According to HSE06, Sr2SnSe2S2 (No. 11) has a calculated least direct gap of 2.36 eV, a calculated band gap with spin-orbit coupling of 2.34 eV and a calculated least direct gap with spin-orbit coupling of 2.34 eV. According to HSE06, AgP3S6 (No. 13) has a calculated least direct gap of 2.62 eV and a calculated band gap with spin-orbit coupling of 2.53 eV.